compound & space group & system & method & remark & result \\
\hline
NbTi5CN5 & P3m1 & neutral missing N atom (V_N) (site 5 of 5), 48 atoms per supercell & r2SCAN & doubtful: the k-mesh, or the interpolation on it, may be too coarse & density of states within about 0.4 eV of the Fermi energy 0.386 states/eV per atom \\
InRh2Zr2 & P4/mbm & neutral In interstitial (In_i), 30 atoms per supercell & HSE06 & - & density of states within about 0.4 eV of the Fermi energy 0.498 states/eV per atom \\
Ru2WTi3 & - & (110)-cut slab, ca. 9 Å thick, outermost ruthenium exchanged for platinum & vdW-DF-cx & - & computed bandgap 0.00 eV \\
Co4Nb2ZrGe4 & Immm & - & PBEsol & - & density of states within about 0.4 eV of the Fermi energy 0.705 states/eV per atom; shear modulus (VRH average) 94.92 GPa; E_VRH 246.2 GPa; maximum zone-centre phonon frequency ω_max of the modelled cell 320.1 1/cm; mixing enthalpy with respect to Immm Nb3Co4Ge4 and Immm Zr3Co4Ge4 -17.30 meV per atom; Voigt-Reuss-Hill Poisson ratio ν_VRH 0.297 \\
(100) UGeTe surface & I4/mmm & 8.1 Å thick layer & PBEsol & - & density of states within about 0.2 eV of the Fermi energy 2.410 states/eV per atom; degree of spin polarisation around EF 81.44 %; maximum site-projected spin moment 2.095 μ_B \\
SnZr4C2Se & P-6m2 & - & PET-MAD-S 1.6 (machine-learned potential) & - & lowest Γ-point phonon frequency excluding acoustic modes (imaginary reported as negative) 52.38 1/cm \\
CoRuSrO6 & P312 & neutral Sr interstitial (Sr_i), 27-site supercell, all Δμ = 0 relative to the elemental phases & PBEsol & doubtful & formation energy -3.35 eV \\
(10-10) InGeO3 surface & P-31m & 9.2 Å thick layer & PBEsol & - & surface energy per unit area 1.04 J/m² \\
GaZnPdRh & - & (110)-cut slab, ca. 8 Å thick, outermost gallium exchanged for cadmium & PBEsol & doubtful & workfunction 4.63 eV \\
PdSr2O4 & Pbam & - & MACE-MPA-0+D3(BJ) (machine-learned potential) & - & bulk modulus B 95 GPa \\
CoLa2Ba & P-3m1 & - & MACE-MPA-0 (machine-learned potential) & without LO-TO splitting & top zone-centre optical mode 139 1/cm \\
PtCoO2 & R-3m & - & rev-vdW-DF2 & doubtful: the average over energy may be far from the value at the Fermi level itself, and can even change the other way & density of states within about 0.4 eV of the Fermi energy 0.278 states/eV per atom \\